crystal & system & method & remark & result \\
\hline
Si(100)-(2×1), with one OH and one H on each dimer, and every OH on the same side of the row versus methylated amorphous SiO2 (a model of SiOCH), with 2.8 Si-CH3 and 1.4 OH per nm² & initial uptake of tricarbonyl(2,3-dimethylbutadiene)ruthenium with no inhibitor, precursor pressure at the surface 10 Pa & transition-state theory on HSE06-D3(BJ)//r²SCAN+rVV10 (no better than guessing on published processes) & r2SCAN+rVV10 missed its lab check on sticking probabilities; first steps on ideal surfaces, not a film's selectivity; one patch of a glass that a learned potential made; the slab may have a lower form; this approach missed its lab check on selectivity; uptake on SiOCH may be too low & log10(r(hydroxylated Si)/r(SiOCH)) at 150 °C -1.6 \\
bare Mo(110) & reaction Ta(NtBu)(NMe2)3 → Ta(NtBu)(NMe2)2* + NMe2* (Ta(NtBu)(NMe2)3 = (tert-butylimido)tris(dimethylamido)tantalum) at a full inhibitor layer of butanethiol (bound by BuSH → C4H9S* + ½ H2; 5.9 per nm²), less one molecule per cell,, 1.54 nm² cell, gas at 10 Pa & transition-state theory on rev-vdW-DF2//r²SCAN+rVV10 & not checked against measurements; from a constrained structure, not a true saddle; its electronic state is in doubt; the final products' energy is unknown; the inhibitors move aside, over an unknown barrier; with estimated vibrations & log10 of the net turnover frequency in s⁻¹ at 150 °C, neglecting competing reactions -72.7; log10 of the net turnover frequency in s⁻¹ at 250 °C, neglecting competing reactions -60.0; log10 of the net turnover frequency in s⁻¹ at 350 °C, neglecting competing reactions -51.4 \\